Simulation summary

At the r2SCAN-D4/SMD//B3LYP-D4 level, the HF-mediated aqueous cleavage, with H₃O⁺, of the Si-Si bond of SiH₂-Si on a cage edge, in a ten-atom silicon cluster model capped with H mimicking a (100) face (associative route in 1 M pre-associated etchant with 3 extra explicit solvent waters, an alternative to the lowest-lying route located) (remark: this method missed its lab check) shows a Gibbs energy barrier at 25 °C (largest rise from the reactants or any minimum reached first) of 142.6 kJ/mol. At the ωB97M-V/C-PCM//B3LYP-D4 level, the cleavage of the Si–O bond by H₂SO₄ in water for the Si(OSiH₃)₂F-OSiH₃ cluster model of SiO₂ (3 additional explicit water molecules, 1 M preassociated etchant, associative pathway) (remark: this method missed its lab check) shows a Gibbs energy barrier at 25 °C (largest rise from the reactants or any minimum reached first) of 69.2 kJ/mol and a log10 of the Eyring rate per bond in s⁻¹ (25 °C, 1 mol/L of preassociated etchant) of 0.7. At the ωB97M-V/C-PCM//B3LYP-D4 level, the aqueous oxidation of the Si-H bond of Si(GeH3)3-H (a cluster model of SiGe) by H2O2 with F⁻ (3 further explicit waters, etchant at 1 mol/L, its parts already together, multistep oxidation) (remark: this method missed its lab check) shows a Gibbs energy barrier at 25 °C (largest rise from the reactants or any minimum reached first) of 131.2 kJ/mol and a log10 of the Eyring rate per bond in s⁻¹ (25 °C, 1 mol/L of preassociated etchant) of -10.2. According to r2SCAN-D4/SMD//B3LYP-D4, the rupture of the Si–O bond in the Si(OH)₂-O moiety of the Si(OH)₂O(SiH₂O) ring (a cluster mimicking strained SiO₂) by H₃PO₄ in aqueous medium (microsolvated by 3 extra waters, 1 mol/L etchant, associative route) (remark: this method missed its lab check) has a Gibbs energy barrier at 25 °C (largest rise from the reactants or any minimum reached first) of 17.2 kJ/mol and a log10 of the Eyring rate per bond in s⁻¹ (25 °C, 1 mol/L of etchant) of 9.8. According to ωB97M-V/SMD//B3LYP-D4, the cleavage of the Al–N bond by H₃PO₄ in water for the AlCl₂(H₂O)-NH₂ cluster model of AlN (3 extra explicit H2O, [etchant] = 1 M, incoming ligand coordinates to the metal first) (remark: this method missed its lab check; the metal has fewer neighbors than in many solids, so may react far more easily than its film; the metal may hold too few waters; ωB97M-V's barriers on metals are below measured ones) has a Gibbs energy barrier at 25 °C (largest rise from the reactants or any minimum reached first) of 64.5 kJ/mol and a log10 of the Eyring rate per bond in s⁻¹ (25 °C, 1 mol/L of etchant) of 1.5. According to LC-ωPBE-D3(BJ)/SMD//B3LYP-D4, the aqueous oxidation of the Si-Si bond of Si(OH)3-SiH2BH3⁻ (a cluster model of boron-doped silicon) by peracetic acid (1 M etchant, +3 explicit H2O, multi-step oxidation) (remark: this method missed its lab check) has a Gibbs energy barrier at 25 °C (largest rise from the reactants or any minimum reached first) of 98.8 kJ/mol and a log10 of the Eyring rate per bond in s⁻¹ (25 °C, 1 mol/L of etchant) of -4.5. According to ωB97M-V/C-PCM//B3LYP-D4, the aqueous cleavage of the Cd-S bond of Cd(OH)(H2O)2-SH (a cluster model of CdS) by water (3 further explicit waters, in pure water, hydrolysis) (remark: this method missed its lab check; the metal has fewer neighbors than in many solids, so may react far more easily than its film; the metal may hold too few waters; ωB97M-V's barriers on metals are below measured ones) has a Gibbs energy barrier at 25 °C (largest rise from the reactants or any minimum reached first) of 66.6 kJ/mol and a log10 of the Eyring rate per bond in s⁻¹ (25 °C, in pure water) of 1.1. At the ωB97M-V/SMD//B3LYP-D4 level, OH⁻-induced splitting of SiF₃-OSiH₃ (SiO₂ model cluster) at its Si–O bond under aqueous conditions (extra explicit waters: 4, etchant: 1 M, mechanism: associative, path: alternative to the lowest found) (remark: this method missed its lab check; rough, as a constrained structure stands in for a saddle) shows a Gibbs energy barrier at 25 °C (largest rise from the reactants or any minimum reached first) of 65.8 kJ/mol. According to LC-ωPBE-D3(BJ)/SMD//B3LYP-D4, Si-O bond breaking by HF in the water-solvated Si(CH₃)(OH)₂-OSiH₃ cluster model of a low-permittivity organosilicate (microsolvated by 6 extra waters, 1 mol/L etchant, associative route) (remark: this method missed its lab check) has a Gibbs energy barrier at 25 °C (largest rise from the reactants or any minimum reached first) of 65.2 kJ/mol and a log10 of the Eyring rate per bond in s⁻¹ (25 °C, 1 mol/L of etchant) of 1.4. At the ωB97M-V/SMD//B3LYP-D4 level, the cleavage of the Ge–O bond by H₃PO₄ in water for the GeCl(OH)₂-OGeH₃ cluster model of GeO₂ (microsolvated by 3 extra waters, 1 mol/L etchant, associative route) (remark: this method missed its lab check) shows a Gibbs energy barrier at 25 °C (largest rise from the reactants or any minimum reached first) of 29.1 kJ/mol, a log10 of the Eyring rate per bond in s⁻¹ (25 °C, 1 mol/L of etchant) of 7.7 and a log10 of the second-order Eyring rate constant per bond in L mol⁻¹ s⁻¹ (25 °C, dilute limit) of 7.7. At the r2SCAN-D4/SMD//B3LYP-D4 level, aqueous OH⁻ attack on the Si-H bond of Si(SiH₃)₂(OH)-H, a cluster model of silicon, in the presence of N(CH₃)₄⁺ (3 additional explicit water molecules, 1 M preassociated etchant, associative pathway) (remark: this method missed its lab check; rough, as its top isn't a saddle) shows a Gibbs energy barrier at 25 °C (largest rise from the reactants or any minimum reached first) of 61.1 kJ/mol and a log10 of the Eyring rate per bond in s⁻¹ (25 °C, 1 mol/L of preassociated etchant) of 2.1. According to PBE0-D3(BJ)/SMD//B3LYP-D4, the cleavage of the Ge–Ge bond in the Ge cluster model Ge(GeH₃)(OH)F-GeH₃ by aqueous OH⁻ (microsolvated by 3 extra waters, 1 mol/L etchant, associative route) (remark: this method missed its lab check; ωB97M-V's barriers for Ge and SiGe are far above those from measured etch rates) has a Gibbs energy barrier at 25 °C (largest rise from the reactants or any minimum reached first) of 70.6 kJ/mol and a log10 of the Eyring rate per bond in s⁻¹ (25 °C, 1 mol/L of etchant) of 0.4.